DFT results

According to r²SCAN+rVV10, NH4K5Zn4Sn5S17 (space group I-4m2, tetragonal) (remark: has imaginary modes) has a maximum phonon wavenumber of 3437 cm-1 and a highest LO phonon frequency at Γ of 3437 cm-1.

According to r²SCAN, CaZn2Si2O7·H2O (space group Aea2) has a maximum phonon wavenumber of 3499 cm-1, a highest LO phonon frequency at Γ of 3499 cm-1, a mean vibrational frequency of 600 cm-1, an equivalent Debye temperature for the first phonon frequency moment of 1152 K, a largest phonon band gap of 1762 cm-1 and a vibrational energy at 0 K of 111.6 meV/atom.

According to r²SCAN, MgH2Se2O8 (space group P21/c, monoclinic) has a maximum phonon wavenumber of 3218 cm-1, a highest LO phonon frequency at Γ of 3218 cm-1, a mean vibrational frequency of 603 cm-1, an equivalent Debye temperature for the first phonon frequency moment of 1157 K, a largest phonon band gap of 1807 cm-1 and a vibrational energy at 0 K of 112.1 meV/atom.

At the r²SCAN level, La(SeO3)F (space group P-1, triclinic) shows a maximum phonon wavenumber of 877 cm-1, a highest LO phonon frequency at Γ of 877 cm-1, a mean vibrational frequency of 298 cm-1, an equivalent Debye temperature for the first phonon frequency moment of 571 K, a largest phonon band gap of 134 cm-1 and a vibrational energy at 0 K of 55.4 meV/atom.

According to r²SCAN, Li2ZnGeO4 (space group Pmn21, orthorhombic) has a maximum phonon wavenumber of 803 cm-1, a highest LO phonon frequency at Γ of 803 cm-1, a mean vibrational frequency of 405 cm-1, an equivalent Debye temperature for the first phonon frequency moment of 776 K, a largest phonon band gap of 70 cm-1 and a vibrational energy at 0 K of 75.3 meV/atom.

At the r²SCAN+U level, TiTa2O6 (space group P42/mnm, tetragonal) shows a maximum phonon wavenumber of 819 cm-1, a mean vibrational frequency of 354 cm-1, an equivalent Debye temperature for the first phonon frequency moment of 679 K, a largest phonon band gap of 0 cm-1, a vibrational energy at 0 K of 65.8 meV/atom and a mass-specific isochoric heat capacity at 298 K of 0.341 J/g·K.

At the r²SCAN+rVV10 level, C6H16I4N2Pb (space group P21/c, monoclinic) (remark: has imaginary modes) shows a maximum phonon wavenumber of 3266 cm-1 and a highest LO phonon frequency at Γ of 3266 cm-1.

According to r²SCAN, ZrCuGe2 (space group P4/nmm, tetragonal) has a maximum phonon wavenumber of 260 cm-1, a mean vibrational frequency of 165 cm-1, an equivalent Debye temperature for the first phonon frequency moment of 317 K, a largest phonon band gap of 0 cm-1, a vibrational energy at 0 K of 30.7 meV/atom and a mass-specific isochoric heat capacity at 298 K of 0.314 J/g·K.

At the r²SCAN level, BaSiO3 (space group C2/c, monoclinic) shows a maximum phonon wavenumber of 1119 cm-1, a mean vibrational frequency of 418 cm-1, an equivalent Debye temperature for the first phonon frequency moment of 802 K, a largest phonon band gap of 168 cm-1, a vibrational energy at 0 K of 77.7 meV/atom and a mass-specific isochoric heat capacity at 298 K of 0.414 J/g·K.

According to r²SCAN+rVV10, LiNO2·H2O (space group P21/c, monoclinic) has a maximum phonon wavenumber of 3472 cm-1, a highest LO phonon frequency at Γ of 3472 cm-1, a mean vibrational frequency of 821 cm-1, an equivalent Debye temperature for the first phonon frequency moment of 1576 K, a largest phonon band gap of 1598 cm-1 and a vibrational energy at 0 K of 152.7 meV/atom.

At the r²SCAN+U level, delta-Mn2GeO4 shows a maximum phonon wavenumber of 678 cm-1, a mean vibrational frequency of 351 cm-1, an equivalent Debye temperature for the first phonon frequency moment of 673 K, a largest phonon band gap of 0 cm-1, a vibrational energy at 0 K of 65.2 meV/atom and a mass-specific isochoric heat capacity at 298 K of 0.549 J/g·K.

At the r²SCAN level, K3Ho(PO4)2 (space group P21/m, monoclinic) shows a maximum phonon wavenumber of 1133 cm-1, a highest LO phonon frequency at Γ of 1133 cm-1, a mean vibrational frequency of 409 cm-1, an equivalent Debye temperature for the first phonon frequency moment of 784 K, a largest phonon band gap of 316 cm-1 and a vibrational energy at 0 K of 76.0 meV/atom.

According to r²SCAN+U, Ca2CoNbO6 (space group P21/c) has a maximum phonon wavenumber of 823 cm-1, a mean vibrational frequency of 368 cm-1, an equivalent Debye temperature for the first phonon frequency moment of 705 K, a largest phonon band gap of 98 cm-1, a vibrational energy at 0 K of 68.4 meV/atom and a mass-specific isochoric heat capacity at 298 K of 0.578 J/g·K.

At the r²SCAN+U level, SrMnF5 (space group C2/c, monoclinic) shows a maximum phonon wavenumber of 705 cm-1, a highest LO phonon frequency at Γ of 705 cm-1, a mean vibrational frequency of 256 cm-1, an equivalent Debye temperature for the first phonon frequency moment of 492 K, a largest phonon band gap of 30 cm-1 and a vibrational energy at 0 K of 47.7 meV/atom.

At the r²SCAN+U level, Na3CrCl6 (space group P-31c, trigonal) shows a maximum phonon wavenumber of 351 cm-1, a mean vibrational frequency of 169 cm-1, an equivalent Debye temperature for the first phonon frequency moment of 325 K, a largest phonon band gap of 40 cm-1, a vibrational energy at 0 K of 31.5 meV/atom and a mass-specific isochoric heat capacity at 298 K of 0.700 J/g·K.

At the r²SCAN level, η-Ti3Cu3O shows a maximum phonon wavenumber of 509 cm-1, a mean vibrational frequency of 233 cm-1, an equivalent Debye temperature for the first phonon frequency moment of 446 K, a largest phonon band gap of 141 cm-1, a vibrational energy at 0 K of 43.3 meV/atom and a mass-specific isochoric heat capacity at 298 K of 0.442 J/g·K.

According to r²SCAN, CaHf(SO4)3 (space group R3c, rhombohedral) has a maximum phonon wavenumber of 1356 cm-1, a mean vibrational frequency of 502 cm-1, an equivalent Debye temperature for the first phonon frequency moment of 964 K, a largest phonon band gap of 288 cm-1, a vibrational energy at 0 K of 93.5 meV/atom and a mass-specific isochoric heat capacity at 298 K of 0.539 J/g·K.

According to r²SCAN, Hf5Sn4 (space group P63/mcm, hexagonal) has a maximum phonon wavenumber of 233 cm-1, a mean vibrational frequency of 124 cm-1, an equivalent Debye temperature for the first phonon frequency moment of 238 K, a largest phonon band gap of 0 cm-1, a vibrational energy at 0 K of 23.1 meV/atom and a mass-specific isochoric heat capacity at 298 K of 0.159 J/g·K.

At the r²SCAN level, K2TiO3 (space group Cmcm) shows a maximum phonon wavenumber of 858 cm-1, a highest LO phonon frequency at Γ of 858 cm-1, a mean vibrational frequency of 300 cm-1, an equivalent Debye temperature for the first phonon frequency moment of 576 K, a largest phonon band gap of 69 cm-1 and a vibrational energy at 0 K of 55.8 meV/atom.

At the r²SCAN level, CuAu-ordered GaAs0.5P0.5 (space group P-4m2, tetragonal) shows a maximum phonon wavenumber of 374 cm-1, a highest LO phonon frequency at Γ of 371 cm-1, a mean vibrational frequency of 215 cm-1, an equivalent Debye temperature for the first phonon frequency moment of 413 K, a largest phonon band gap of 44 cm-1 and a vibrational energy at 0 K of 40.1 meV/atom.

At the r²SCAN+rVV10 level, ordered Mg0.25Hg0.75Se (space group P-43m, cubic) (remark: may be too low, without LO-TO splitting) shows a maximum phonon wavenumber of 292 cm-1.

At the r²SCAN+U level, brownmillerite Ca2Fe2O5 shows a maximum phonon wavenumber of 737 cm-1, a mean vibrational frequency of 327 cm-1, an equivalent Debye temperature for the first phonon frequency moment of 628 K, a largest phonon band gap of 0 cm-1, a vibrational energy at 0 K of 60.9 meV/atom and a mass-specific isochoric heat capacity at 298 K of 0.659 J/g·K.

According to r²SCAN, CsLi2BS3 (space group Pnma, orthorhombic) has a maximum phonon wavenumber of 900 cm-1, a highest LO phonon frequency at Γ of 900 cm-1, a mean vibrational frequency of 289 cm-1, an equivalent Debye temperature for the first phonon frequency moment of 554 K, a largest phonon band gap of 309 cm-1 and a vibrational energy at 0 K of 53.7 meV/atom.

At the r²SCAN level, KNa2BO3 (space group Pmmn, orthorhombic) shows a maximum phonon wavenumber of 1340 cm-1, a highest LO phonon frequency at Γ of 1340 cm-1, a mean vibrational frequency of 394 cm-1, an equivalent Debye temperature for the first phonon frequency moment of 755 K, a largest phonon band gap of 249 cm-1 and a vibrational energy at 0 K of 73.2 meV/atom.